Formula, Case, Method, Remark, Minimum adsorbate–surface C–Rh distance [Å], Intramolecular C–C bond length of the adsorbed species [Å], Intra-adsorbate C–H bond length [Å]
CHC adsorbed on O-precovered Rh(211) with 5.6 O atoms per nm², in-plane cell area 1.07 nm², rev-vdW-DF2, the search may have missed a lower arrangement of the layer, 1.99, 1.40, 1.10